Within r2SCAN+U+rVV10, Cs2MgMnBr6 (R-3m) is found to have an atomic volume of 31.4 Å³/atom.
TiCuTeO6 (C2/c, monoclinic) was studied in r2SCAN, where its atomic volume equals 11.3 Å³/atom.
CmSiS3 (P21/c, monoclinic) was studied in r2SCAN, where its atomic volume equals 22.1 Å³/atom.
UTl2O2S2 (C2/m, monoclinic) was studied in r2SCAN+rVV10, where its atomic volume equals 23.0 Å³/atom.
Within r2SCAN+U, Fe2Cu2Y4Sr2O13 (C2/c, monoclinic) is found to have an atomic volume of 12.8 Å³/atom.
Within r2SCAN, IrY2PbO8 (Cmmm, orthorhombic) is found to have an atomic volume of 13.8 Å³/atom.
Within r2SCAN, Y3IrSn2 (Pnma) is found to have an atomic volume of 26.2 Å³/atom.
PuInMnCl6 (P-31c, trigonal) was studied in r2SCAN+U, where its atomic volume equals 31.3 Å³/atom.
Within r2SCAN, RhFe2Zr3 (P4/mmm, tetragonal) is found to have an atomic volume of 16.8 Å³/atom.
HfY3Rb3Se8 (R-3m, rhombohedral) was studied in r2SCAN+rVV10, where its atomic volume equals 31.1 Å³/atom.
InAg2Cs3F9 (P-3m1, trigonal) was studied in r2SCAN, where its atomic volume equals 18.1 Å³/atom.
Within r2SCAN+U+rVV10, MnKRbCl4 (P21/m, monoclinic) is found to have an atomic volume of 30.0 Å³/atom.